Computed values

PbAt2 (space group P6_3mc, no. 186)
functional: r²SCAN+SOC
average electron effective mass: 0.13 m_e